Simulation summary

r2SCAN predicts that a Ge dangling bond (backed by three O) near the interface of GeO2 on Ge(001) (3.6 Å into the amorphous GeO2 from interface 2, Fermi level at the VBM of Ge, against H2 molecules) (remark: one site in one model; not checked against measurements) has a formation energy from the H-passivated site (charge 0) of 1.20 eV and a formation energy from the H-passivated site (charge -1) of 1.54 eV.
HISS gives a Si dangling bond (backed by two Si and one Ge, a centre of the Pb family) near the interface of SiO2 on Si0.75Ge0.25(001) coherently strained to Si (0.9 Å into the Si0.75Ge0.25 from interface 1, Fermi level at the VBM of Si0.75Ge0.25, against H2 molecules) (remark: one site in one model; not checked against measurements) a formation energy from the H-passivated site (charge +1) of 1.39 eV, a formation energy from the H-passivated site (charge 0) of 1.24 eV and a formation energy from the H-passivated site (charge -1) of 2.13 eV.
HSE06 gives dangling bond on a germanium atom with two Ge and one O nearest neighbors, in the vicinity of the Al2O3/Ge(001) interface (0.2 Å into the Ge from interface 2, the lower (001) face of Ge against Al2O3, Fermi level at the VBM of Ge, against H2 molecules) (remark: one site in one model; not checked against measurements) a formation energy from the H-passivated site (charge +1) of 0.26 eV, a formation energy from the H-passivated site (charge 0) of 0.62 eV and a formation energy from the H-passivated site (charge -1) of 0.77 eV.
HISS gives a silicon dangling bond with three oxygen back bonds near the interface between SiO2 and the polar surfaces of 4H-SiC (4.6 Å into the amorphous SiO2 from interface 1, the Si face, (0001), of 4H-SiC against SiO2, Fermi level at the VBM of 4H-SiC, against H2 molecules) (remark: one site in one model; not checked against measurements) a formation energy from the H-passivated site (charge +1) of -0.36 eV, a formation energy from the H-passivated site (charge 0) of 2.05 eV and a formation energy from the H-passivated site (charge -1) of 5.68 eV.
r2SCAN gives a Si dangling bond back-bonded to three Si atoms near the HfO2/Si(001) interface (0.7 Å into the Si from interface 2, the lower (001) face of Si against HfO2, Fermi level at the VBM of Si, against H2 molecules) (remark: one site in one model; not checked against measurements) a formation energy from the H-passivated site (charge +1) of 1.52 eV, a formation energy from the H-passivated site (charge 0) of 1.11 eV and a formation energy from the H-passivated site (charge -1) of 0.96 eV.
HSE06+D3(BJ) gives an O DB with two Hf back bonds near the amorphous HfO2/monolayer WS2 interface (1.2 Å into the amorphous HfO2 from interface 1, Fermi level at the VBM of monolayer WS2, against H2 molecules) (remark: one site in one model; not checked against measurements) a formation energy from the H-passivated site (charge +1) of 2.94 eV, a formation energy from the H-passivated site (charge 0) of 3.01 eV and a formation energy from the H-passivated site (charge -1) of 2.63 eV.
HISS predicts that an O dangling bond on a single Si near the SiO2/Si(001) interface (model 2) (a-SiO2, 3.8 Å from interface 2, E_F at Si VBM, chemical potential from the H2 molecule) (remark: one site in one model; its depth differs with its charge; not checked against measurements) has a formation energy from the H-passivated site (charge -1) of 3.13 eV.
HSE06 gives an As_2O≡Ga• centre near the interface of Al2O3 on cation-terminated In0.5Ga0.5As(001) (0.3 Å into the In0.5Ga0.5As from interface 2, the lower cation-terminated (001) face of In0.5Ga0.5As against Al2O3, Fermi level at the VBM of In0.5Ga0.5As, against H2 molecules) (remark: one site in one model; not checked against measurements) a formation energy from the H-passivated site (charge +1) of -0.45 eV and a formation energy from the H-passivated site (charge 0) of 0.72 eV.
r2SCAN predicts that a dangling bond of N3≡Ga• type near the SiO2 interface with both polar faces of GaN (defect 0.6 Å deep in GaN from SiO2/GaN interface 1, (0001) Ga face, E_F − E_V = 0 in GaN, vs. molecular H2) (remark: one site in one model; not checked against measurements) has a formation energy from the H-passivated site (charge +1) of -1.23 eV, a formation energy from the H-passivated site (charge 0) of 1.00 eV and a formation energy from the H-passivated site (charge -1) of 3.90 eV.
r2SCAN gives a dangling bond of N3≡Ga• type near the Si3N4 interface with both polar faces of GaN (defect 0.6 Å deep in GaN from Si3N4/GaN interface 1, (0001) Ga face, E_F − E_V = 0 in GaN, vs. molecular H2) (remark: one site in one model; not checked against measurements) a formation energy from the H-passivated site (charge +1) of -0.85 eV, a formation energy from the H-passivated site (charge 0) of 1.03 eV and a formation energy from the H-passivated site (charge -1) of 3.52 eV.
HSE06 gives a Si dangling bond (backed by one Ge, one O and one Si) near the interface of HfO2/SiO2 on Si0.5Ge0.5(001) strained to Si (0.4 Å into the Si0.5Ge0.5 from interface 4, the lower (001) face of Si0.5Ge0.5 against SiO2, Fermi level at the VBM of Si0.5Ge0.5, against H2 molecules) (remark: one site in one model; not checked against measurements) a formation energy from the H-passivated site (charge +1) of 1.54 eV, a formation energy from the H-passivated site (charge 0) of 1.37 eV and a formation energy from the H-passivated site (charge -1) of 1.88 eV.
HISS predicts that a Si DB with two Si and one O nearest neighbours near the interface of Si(001)/SiO2/HfO2:La (0.4 Å into the Si from interface 4, the lower (001) face of Si against SiO2, Fermi level at the VBM of Si, against H2 molecules) (remark: one site in one model; not checked against measurements) has a formation energy from the H-passivated site (charge +1) of 1.07 eV, a formation energy from the H-passivated site (charge 0) of 1.45 eV and a formation energy from the H-passivated site (charge -1) of 2.96 eV.